{"compound": "copper", "space_group": "Fm-3m, no. 225", "system": "substitutional Zn, 1-in-27 replacement", "method": "GGA-PBE", "mean dopant-site bond length (CN = 12) [Å]": 2.589}
{"compound": "Pb4Sb", "space_group": "P-1", "system": "Al substituting for Pb (next to 10 Pb and 2 Sb), 1 in 28", "method": "GGA-PBE", "remark": "doubtful: the cells may differ in a second way, such as a distortion that only some of them made, so their differences needn't come from the stated change", "mean dopant-site bond length (CN = 12) [Å]": 3.444}
{"compound": "Ni2Al5 intermetallic", "space_group": "R-3m, no. 166", "system": "Ge-on-Al substitution (site 2 of 3), 1-in-20 replacement", "method": "GGA-PBEsol", "remark": "doubtful: the cell, or its vacuum, may be too small for this result", "mean dopant-site bond length (CN = 12) [Å]": 2.813}
{"compound": "cubic perovskite BZO", "system": "Ca-on-Ba substitution, 1-in-7 replacement", "method": "DFT-LDA", "remark": "doubtful: the result may have an error that comes from the set-up or the analysis", "mean dopant-site bond length (CN = 12) [Å]": 2.897}
{"compound": "alpha′-Ag3In", "space_group": "Pm-3m, no. 221", "system": "Cd-on-Ag substitution, 1-in-24 replacement", "method": "r2SCAN meta-GGA", "mean dopant-site bond length (CN = 12) [Å]": 2.992, "per-atom volume change ΔV/V0 [%]": 0.698}
{"compound": "strontium lead niobium oxide SrPbNb2O6", "space_group": "Fm-3m, no. 225", "system": "Tl-on-Pb substitution, 1-in-4 replacement", "method": "r2SCAN meta-GGA", "remark": "doubtful: a reported test of magnetic order or of stability may not show what is said of it", "mean dopant-site bond length (CN = 12) [Å]": 2.921}
{"compound": "cesium hexabromoselenate", "space_group": "Fm-3m, no. 225", "system": "Ca-on-Cs substitution, 1-in-8 replacement", "method": "r2SCAN meta-GGA", "mean dopant-site bond length (CN = 12) [Å]": 3.684, "per-atom volume change ΔV/V0 [%]": -1.541}